r²SCAN predicts that alpha-CsPbBr3 (+3% [110] uniaxial strain) (remark: without LO-TO splitting) has a highest-frequency Γ mode without LO–TO splitting of 92 cm⁻¹.

rev-vdW-DF2 gives rhombohedral Ga2PBr (#160) (at the lattice parameters of Ga2PCl) a calculated band-gap energy of 1.04 eV.

RPBE gives a nanosheet of calcium cadmium chloride CaCdCl4 (uniaxial strain εyy = +3%, y in-plane and ⊥ shortest lattice vector) a valence band maximum below the vacuum level of 7.99 eV.

LDA gives tetragonal HfTlAlBi2 intermetallic (#115) ((100) biaxial strain, ε = -2.4%) an average DOS within approximately ±0.2 eV of the Fermi level of 0.696 states/eV per atom.